Computed values

rev-vdW-DF2 gives SiH2F2 adsorbed on Mo(111) (remark: some starts fell apart, so it may be short-lived) a shortest F–Mo bond length between adsorbate and surface of 2.44 angstrom, a shortest Si–Mo bond length between adsorbate and surface of 2.50 angstrom, a shortest H–Mo bond length between adsorbate and surface of 1.86 angstrom, a longest intra-adsorbate F-Si bond length of 1.69 angstrom and a d(Si–H) in the adsorbate of 1.75 angstrom.